Calculated properties

The (110) surface of rock-salt LaTe (Fm-3m) (13.6 Å film) was studied in r²SCAN, where its work function equals 2.66 eV.
Within LDA, the WVSi4 (110) surface (C2/m) (thickness t = 8.8 Å) is found to have a work function of 5.13 eV.
the MoWNbC3 (010) surface (Amm2) (thickness t = 8.9 Å) was studied in PBE, where its work function equals 4.20 eV.
Within PBE+D4, the CuSi2P3 (11-20) surface (P3m1) (thickness t = 7.5 Å) is found to have a work function of 4.99 eV.
Within r²SCAN, a two-dimensional crystal of TiWTe4 is found to have a work function of 5.00 eV.
A thin film exposing the (010) face of Ta2AsP (thickness ≈ 8 Å, indexed as {100} in the underlying tetragonal cell) was studied in LDA, where its work function equals 4.94 eV.
the MnP-type cobalt arsenide (010) surface (thickness t = 6.9 Å) was studied in r²SCAN, where its work function equals 5.00 eV.
A sheet of TaWS4 (Pmma) (1 layer) was studied in optB88-vdW, where its work function equals 6.06 eV.
A two-dimensional crystal of 1T-chromium ditelluride (2 monolayers) was studied in HSE06 (remark: doubtful: this k-mesh is coarse for a metal), where its work function equals 5.77 eV.
Within PBEsol, a thin film exposing the (10-10) face of CuSn (thickness ~7 Å, Au replacing the outermost Sn atoms) is found to have a work function of 4.87 eV.
The (010) surface of Hf2Ti2CN (Cmmm) (7.6 Å film) was studied in PBE, where its work function equals 3.48 eV.
Within PW91, the ZrSi2-type hafnium disilicide (001) surface (thickness t = 9.1 Å) is found to have a work function of 4.18 eV. As measured, HfSi2 (Cmcm) has a work function of 4.51 eV (298 K).